DFT results

| crystal | space group | theory | color coordinate L* | a* | b* coordinate in CIELAB colour space | chroma in the CIE L*a*b* colour space |
|---|---|---|---|---|---|---|
| Sc3NbSn2C2 | P3m1 | r2SCAN | 77 | 2 | 3 | 4 |
| Sr2AgGa3Al4 | P-4m2 | r2SCAN | 80 | 0.00 | -2 | 2 |
| tetragonal Ti-V-Ir compound Ti2VIr | P4/mmm | r2SCAN | 78 | 2 | 5 | 5 |
| TiNiPtGa | I-4m2 | r2SCAN | 79 | -3 | 5 | 6 |
| orthorhombic Ba-Cu-Al compound BaCuAl2 | Cmcm | r2SCAN | 75 | 2 | 1 | 2 |
| orthorhombic titanium palladium carbide (Ti6PdC4) | Cmcm | r2SCAN | 73 | 0.00 | -1 | 1 |
| Mg6Ag2Ga | Immm | r2SCAN | 93 | -1 | 0.00 | 1 |
| hexagonal Ca-Pd-Zn compound CaPd2Zn3 | P6/mmm | r2SCAN | 87 | -2 | 19 | 19 |
| hexagonal Y-Ru-In compound Y2RuIn3 | P63/mmc | r2SCAN | 76 | -1 | 1 | 2 |
| monoclinic Cu-In-Sn compound CuIn3Sn | C2/m | r2SCAN | 93 | 0.00 | 0.00 | 0.00 |
| Mg4PdIn | I4/mcm | r2SCAN | 92 | -1 | 6 | 6 |
| trigonal ordered Sr0.5Ca0.5CuZn | P-3m1 | r2SCAN | 86 | 0.00 | 0.00 | 0.00 |
| orthorhombic scandium cobalt boride (Sc2Co5B4) | Fmmm | r2SCAN | 76 | 4 | 4 | 5 |
| orthorhombic Y-Ni-Au-Al compound Y2NiAuAl4 | Amm2 | r2SCAN | 79 | 1 | 4 | 4 |
| tetragonal Sr-Pt-Zn compound SrPt4Zn8 | I4/mmm | r2SCAN | 84 | 1 | 13 | 13 |
| cubic Ti-Cr-Rh-Zn compound TiCrRhZn | F-43m | r2SCAN | 77 | 3 | 2 | 4 |
| tetragonal Ba-Au-In compound Ba4AuIn2 | I4/mmm | r2SCAN | 76 | 4 | 1 | 4 |
| Cr2Ni9Ga | P4/mmm | r2SCAN | 86 | -1 | 4 | 4 |
| tetragonal lanthanum yttrium rhodium arsenide (La2YRh4As3) | P-4m2 | r2SCAN | 75 | -2 | 0.00 | 2 |
| cubic Ti-Ta-Fe compound TiTaFe2 | Fm-3m | r2SCAN | 78 | 2 | 0.00 | 2 |
| tetragonal Mg-Ag compound MgAg4 | I4/m | r2SCAN | 97 | -7 | 20 | 22 |
| orthorhombic Sr-Rh-In-Al compound SrRhIn2Al2 | Pmma | r2SCAN | 81 | -3 | -2 | 3 |
| Ca2Y3Te6 | C2/m | r2SCAN+rVV10 | 58 | -3 | -12 | 12 |
| tetragonal gold gallium selenide (AuGa2Se4) | P-42m | r2SCAN+rVV10 | 52 | 0.00 | -7 | 7 |